{"formula": "amorphous mixed oxide of indium, gallium and zinc in the atomic proportions 3:1:2", "case": "O atom (bonded to 1 In and 3 Zn; 3.16 Å from the defect) at interstitial H (charge -1; as a hydroxyl; nearest metals Zn at 2.5 Å, Ga at 2.6 Å, Zn at 2.6 Å, Zn at 2.6 Å and In at 2.7 Å)", "xc": "r²SCAN", "remark": "not checked against measurements; a learned potential made the glass; it may ionize in a larger cell; metals trap two of the electrons, and in HSE06 such forms are almost never as stable as charge +1; includes a lasting rearrangement of the glass; without the cell's charged background, about 0.2 eV higher per unit of positive charge; with the core hole its sign may differ", "initial-state ΔBE(O 1s) vs. the O mean in the defect-free film [eV]": -0.12, "O 1s BE shift (initial state only, same atom, defective minus pristine) [eV]": -0.38}
{"formula": "neutral complex [Fe(C6H4O2)(H2O)4] in water", "case": "octahedral, quintet, ligand bound by 2 phenolic O; ligand, in any protonation state: catecholate", "xc": "B3LYP-D4/C-PCM with no outer waters", "shortest bond length from Fe to the ligand's phenolic O [Å]": 2.048, "longest bond length from Fe to the ligand's phenolic O [Å]": 2.057, "shortest iron–water bond length [angstrom]": 2.200, "maximum Fe–O distance to coordinated water [angstrom]": 2.249}
{"formula": "Rh_Ru in a-Ru46W28N26", "case": "mean over sites", "xc": "PBEsol on r2SCAN geometries", "remark": "not checked against measurements; a learned potential made the glass; only 2 sites gave a value", "substitutional defect formation energy (bulk Rh and bulk Ru reservoirs) [eV]": -0.03}
{"formula": "amorphous SiO2 with 4.1 OH per nm²", "case": "reaction O-H* + Ru(tmm)(CO)3 → O-Ru(CO)3(tmm·H)* (Ru(tmm)(CO)3 = tricarbonyl(trimethylenemethane)ruthenium) at a full inhibitor layer of trimethoxy(phenyl)silane (bound by SiPh(OMe)3 + H* → SiC8H11O2* + CH4O; 2.1 per nm²), less one molecule per cell,, 1.45 nm² cell, gas at 10 Pa", "xc": "transition-state theory on optB88-vdW//r2SCAN+rVV10", "remark": "not checked against measurements; from a constrained structure, not a true saddle; one patch of a glass that a learned potential made; the product can fall back, so it assumes a further step that takes 1 s; the reference layer relaxed to a lower form; the slab has a lower form; with estimated vibrations", "log10(net TOF / s⁻¹) at 150 °C, without competing reactions": -8.6, "log10(net TOF / s⁻¹) at 250 °C, without competing reactions": -7.5, "log10(net TOF / s⁻¹) at 350 °C, without competing reactions": -8.2}
{"formula": "amorphous InGaZnO4 of low density (4.75 g/cm³)", "case": "O atom (neighbours Zn at 1.87 Å (which has 3 O), In at 2.09 Å (5 O), In at 2.10 Å (5 O)), defect-free, quenched sample 4, 1 eV broadening, energy scale calibrated to ZnO's measured peak", "xc": "r2SCAN with half a core hole", "remark": "not checked against measurements; a learned potential made the glass", "O K-edge σ_abs at peak 1 of 5 [Mb]": 0.86, "cross section at the 2nd of 5 maxima in the O K-edge NEXAFS [Mb]": 0.88, "σ_abs at the 3rd of 5 O K-edge peaks [Mb]": 0.67, "O K-edge absorption cross section at the 4th of 5 peaks [Mb]": 0.74, "O K-edge absorption cross section at the 5th of 5 peaks [Mb]": 0.75}
{"formula": "the reaction MoO(OH)Cl2* → MoO2Cl2* + H* on Mo(321)", "xc": "harmonic transition-state theory on optB88-vdW//rev-vdW-DF2", "remark": "the same calculation in rev-vdW-DF2 missed its lab check on barriers", "decadic logarithm of the forward rate coefficient in s⁻¹ at 200 °C": 5.6, "decadic logarithm of the forward rate coefficient in s⁻¹ at 300 °C": 6.9, "decadic logarithm of the forward rate coefficient in s⁻¹ at 400 °C": 7.8, "base-10 logarithm of the per-site reverse rate constant in s⁻¹ at 300 °C and unit coverages": -1.3}
{"formula": "β-trisilicon tetranitride", "case": "Fe interstitial, charge +2, spin 2, about Ci symmetry, nucleus: Si with 4 N at 1.70 to 1.77 Å, 2.84 Å from the atom with the most spin, mean of 2 alike", "xc": "HSE", "remark": "the isotropic part lacks core polarization", "²⁹Si A-tensor principal component of least magnitude [MHz]": 0.48, "²⁹Si hyperfine parameter A_2 (principal values ordered by magnitude) [MHz]": 0.51, "²⁹Si A-tensor eigenvalue of greatest magnitude [MHz]": -1.41}
{"formula": "rupture of the Si–N bond of Si(NHSiH3)3-NH2 (a molecular model of silicon nitride) by the OH⁻ anion together with the N(CH3)4⁺ cation in water", "case": "3 further explicit waters, etchant at 1 mol/L, its parts already together, associative path", "xc": "PBE0-D3(BJ)/SMD//B3LYP-D4", "remark": "this method missed its lab check", "ΔG(separated reactants → product complex) at 25 °C [kJ/mol]": -57.6}
{"formula": "dititanium carbide", "sg": "Fd-3m, #227", "xc": "r2SCAN+rVV10//rev-vdW-DF2", "remark": "not checked against measurements", "harmonic formation free energy at 200 °C [eV atom⁻¹]": -0.761, "harmonic formation free energy at 300 °C [eV atom⁻¹]": -0.756, "harmonic formation free energy at 400 °C [eV atom⁻¹]": -0.751}
{"formula": "oxygen vacancy with 2 incorporated hydrogen atoms near the interface of amorphous HfO2 on amorphous InGa3Zn2O8", "case": "5.8 Å into the amorphous HfO2 from interface 1", "xc": "HSE", "remark": "one site in one model; a lower structure may be missing; the passivant doesn't stay bonded at the defect; not checked against measurements", "ΔE of the passivation reaction with H2 molecules as reference, E_F = midgap of a-InGa3Zn2O8 (ΔE < 0 exothermic) [eV]": -3.69}
{"formula": "the reaction Hf(N(CH3)2)* → Hf* + N(CH3)2* on Si-terminated HfSi(210) (axes b < c < a)", "xc": "rev-vdW-DF2", "breaking Hf-N bond distance at the TS [angstrom]": 3.25, "TS imaginary mode frequency with a frozen slab (absolute value) [cm-1]": 55, "net atomic Bader charges summed over the adsorbate in the transition state [e]": 0.15, "ZPE(TS) − ZPE(reactant state) [eV]": -0.02}
{"formula": "gas-phase dissociative ionization e⁻ + ZnCl(Me-amd) → ZnCl⁺ + Me-amd + 2 e⁻", "case": "Me-amd: N,N'-dimethylacetamidinato", "xc": "PBE0-D3(BJ)//ωB97X-D3(BJ)", "remark": "not checked against measurements", "thermochemical threshold at 0 K [eV]": 12.53}
{"formula": "C11b MoSi2(110) / Si-terminated fluorite NiSi2(111) junction", "case": "listed from the bottom up, matched at 3:4 surface cells, strained by up to 1.5%, close-packed rows parallel", "xc": "LAK + Landauer transport", "remark": "the same calculation in r2SCAN missed its lab check on sharp joins of pure metals; an idealized interface; sensitive to the cell, as the crystal has few channels; a lower structure may exist", "resistance-area product [fΩ m²]": 12.0, "average reflection probability for electrons incident from the lower MoSi2 [%]": 45.6, "R̄ (incident from the upper NiSi2) [%]": 89.2, "area-normalized Landauer conductance [×10¹⁵ S/m²]": 0.05609}
{"formula": "the gas-phase dissociation GaH3(OH2)⁺ → GaH2(OH2) + H⁺", "xc": "ωB97M-V//ωB97X-D3(BJ)", "remark": "not checked against measurements", "0 K dissociation energy [eV]": 7.73}
{"formula": "reaction RuO(OH)2(g) + e⁻ → RuO(OH)(g) + OH⁺(g) + 2e⁻", "xc": "ωB97M-V//ωB97X-D3(BJ)", "remark": "not checked against measurements; a ground state's spin is unsure", "thermochemical threshold at 0 K [eV]": 16.25}
{"formula": "In substituting for one Ru atom 0.8 Å beneath the stepped Ru(10-15) surface", "xc": "rev-vdW-DF2", "h_In above the clean-surface top atomic plane [angstrom]": -0.07, "off-center displacement of In [angstrom]": 0.76, "minimum In–Ru interatomic distance [angstrom]": 2.79, "Bader effective charge of In [e]": 0.40, "maximum displacement of the host atoms [angstrom]": 0.07}
{"formula": "RuSi", "sg": "Pm-3m", "case": "C trapped at a vacancy of Ru, C next to 2 Si and 3 Ru, including the vacancy's formation, C taken from CH4 with release of H2, removed Ru referred to the pure element", "xc": "PBEsol on rescaled r2SCAN geometries", "remark": "not checked against measurements", "dissolution energy neglecting zero-point vibrations [eV]": 5.88, "ZPE-corrected solution energy (ZPE from r2SCAN) [eV]": 5.36}
{"formula": "Ge(111) with a single hydrogen atom chemisorbed on each first-layer germanium atom", "case": "etch step (*Ge)2GeF2 + HF(g) → (*Ge)GeF3 + *GeH (HF breaking the Ge-Ge back bond; once the site has reacted with 1 HF), 1.25 nm² cell", "xc": "rev-vdW-DF2//r2SCAN+rVV10", "remark": "r2SCAN+rVV10 missed its lab check on barriers", "intrinsic activation barrier (referenced to the adsorbed reactants) [eV]": 1.57, "transition-state energy relative to the separated reactants [eV]": 1.18, "reverse barrier height [eV]": 1.16}
{"formula": "SiMe2Cl2 adsorbed on bare α-Al2O3(0001)", "case": "coverage 0.73 per nm², reacted: split into SiC2H6Cl (on O) and Cl (on Al), 1 Si-Cl bond opened", "xc": "ωB97M-V//r2SCAN+rVV10", "remark": "not checked against measurements; other products may be lower", "adsorption energy of the reacted state relative to the gas-phase molecule (negative if exothermic) [eV]": -2.18}
{"formula": "hydroxylated (0001) surface of wurtzite ZnO with 5.6 bridging OH groups per nm²", "case": "surface O atom (bonded to H and 2 Zn; accepting an H bond from O; 0.3 Å above the adsorbate-free surface's top heavy atom) beside reacted acetylacetone (enol) (split into C5H7O2 (on Zn) and H (on O)), coverage 0.92 per nm²", "xc": "r2SCAN+rVV10", "remark": "the slab has an unscreened polarization field; other products may be lower", "O–H bond length [angstrom]": 0.96, "shortest O-Zn bond distance [angstrom]": 2.04, "distance from O to its farthest bonded Zn neighbor [angstrom]": 2.21, "r(H···A) as hydrogen-bond acceptor from O–H [angstrom]": 1.67}
{"formula": "rhodium aluminide", "sg": "Pm-3m, #221", "case": "freestanding nanowire (growth direction [110], diameter 0.57 nm), 8 atoms per repeat, as Al4Rh4", "xc": "RPBE on rescaled r2SCAN geometries", "remark": "this method missed its lab check on elements' work functions", "work function [eV]": 4.20}
{"formula": "wurtzite gallium mononitride", "sg": "P63mc, #186", "case": "complex of a Ga monovacancy and a Sc-for-Ga substitution, net spin 1 μB at charge -2 and 0 μB at charge -3", "xc": "DD-r2SCAN", "remark": "such barriers missed their lab check, and real ones can be far lower", "E_b,n (classical, CC diagram, q = -2 before capture) [eV]": 0.11, "Marcus barrier for conduction-band electron capture by the -2 charge state [eV]": 0.13, "Marcus barrier for valence-band hole capture by the -3 charge state [eV]": 1.27}
{"formula": "bare Cu(111) surface", "case": "bis(ethylcyclopentadienyl)ruthenium adsorbed on a full inhibitor layer of 1-hexyne (bound by BuCCH → C6H9* + ½ H2; 6.1 per nm²), 1.48 nm² cell", "xc": "r2SCAN+rVV10", "closest C···H contact, C of the molecule to H of an inhibitor [angstrom]": 2.65, "z-position of the precursor Ru relative to the top heavy atom of the undisturbed layer [angstrom]": 4.7, "Bader charge of the adsorbate [e]": 0.00}
{"formula": "amorphous SiCN:H with a hydrogen content of 21 at.% (simulation cell Si46N32C26H28)", "case": "one Xe atom, at one cell's bottleneck, in a ring of 11 Si, 5 C and 6 N atoms, centred 1.83 Å from the nearest atom of the undisturbed glass, closest contact Xe to H 2.49 Å", "xc": "rev-vdW-DF2 on r2SCAN+rVV10 geometries", "remark": "not checked against measurements; the glass is a bond-switching model", "permeation barrier (highest point on the lowest-barrier path through the glass, relative to the free gas) [eV]": 1.63}
{"formula": "isolated neutral Li–Sr atom pair", "case": "lowest electronic state found", "xc": "scalar-relativistic r2SCAN", "energy of the next electron configuration found above the lowest at 0.1 Å separation [eV]": 0.35, "energy of the next electron configuration found above the lowest at 0.125 Å separation [eV]": 0.57, "energy of the next electron configuration found above the lowest at 0.15 Å separation [eV]": 0.68, "energy of the next electron configuration found above the lowest at 0.2 Å separation [eV]": 0.66, "energy of the next electron configuration found above the lowest at 0.25 Å separation [eV]": 0.61, "energy of the next electron configuration found above the lowest at 0.3 Å separation [eV]": 0.82}
{"formula": "amorphous In-Zn-O with In:Zn = 1:1", "case": "O atom (neighbours Zn at 1.98 Å (which has 4 O), Zn at 2.00 Å (4 O), Zn at 2.06 Å (4 O), In at 2.17 Å (5 O); 2.73 Å from the defect) at an O vacancy (charge 0; the missing O was bonded to 3 In; nearest metals In at 1.8 Å, In at 1.9 Å, In at 2.7 Å, Zn at 3.0 Å and Zn at 3.3 Å), 1 eV broadening, energy scale calibrated to ZnO's measured peak", "xc": "r2SCAN with a full core hole", "remark": "such values missed their lab check; a learned potential made the glass", "energy position of peak 5 of 5 in the O K-edge X-ray absorption near-edge structure [eV]": 547.0}
{"formula": "the reaction C2* → 2 C* on Si-terminated hexagonal MoSi2(10-11)", "xc": "r2SCAN+rVV10//rev-vdW-DF2", "remark": "the same calculation in rev-vdW-DF2 missed its lab check; the surface itself rearranges; a lower path, on which other bonds change too, may exist", "activation barrier relative to the adsorbed reactant [eV]": 2.27}
{"formula": "a free-standing (110) film of 10 cation layers cut from rock salt (Fm-3m) AlN", "case": "bare", "xc": "r2SCAN+rVV10", "remark": "not checked against measurements", "average bond length d_avg in cation layer 1 from the surface (mean of both sides of the slab) [angstrom]": 1.957, "average bond length d_avg in cation layer 2 from the surface (mean of both sides of the slab) [angstrom]": 1.995, "average bond length d_avg in cation layer 3 from the surface (mean of both sides of the slab) [angstrom]": 2.016, "average bond length d_avg in cation layer 4 from the surface (mean of both sides of the slab) [angstrom]": 2.013, "average bond length d_avg in cation layer 5 from the surface (mean of both sides of the slab) [angstrom]": 2.015}
{"formula": "a-HfO2 with an OH site density of 6.7 sites/nm²", "case": "reaction C6H6N* + H2 → aniline + H* at a full inhibitor layer of aniline (bound by aniline + OH* → C6H6N* + H2O; 4.2 per nm²), 1.19 nm² cell", "xc": "optB88-vdW//r2SCAN+rVV10", "remark": "r2SCAN+rVV10 missed its lab check on layers' densities and losses; a lower path may exist; one patch of a glass that a learned potential made", "ΔE‡ (from the adsorbed state) [eV]": 1.08, "transition-state energy relative to the separated reactants [eV]": 1.02}
{"formula": "reaction Al(N(CH3)2)2(Cp)* → Al(N(CH3)2)2* + (Cp)* on Al-terminated θ-CuAl2(001)", "xc": "r2SCAN+rVV10//rev-vdW-DF2", "remark": "this method puts whole depositions too far uphill", "reaction energy at infinite separation of the adsorbed species [eV]": 0.06}
{"formula": "isolated neutral Mo–Sb atom pair", "case": "lowest electronic state found, relative to the separate atoms", "xc": "scalar-relativistic Hartree-Fock", "remark": "not checked against measurements", "two-body interaction energy at 2.4 Å separation [eV]": 0.578}
{"formula": "O vacancy near the interface of HfO2/SiO2 on the Si(001) substrate", "case": "0.5 Å into the amorphous SiO2 from interface 2, the first interface of SiO2 with HfO2, at a site bonded to 2 Hf + 1 Si", "xc": "TASK", "remark": "one site in one model; a metastable level in HSE06; a nearby site is lower; a lower state of another sort isn't counted; the same calculation in HSE06 missed its lab check", "thermodynamic transition level ε(+1/0) relative to the Si valence band maximum [eV]": 0.04}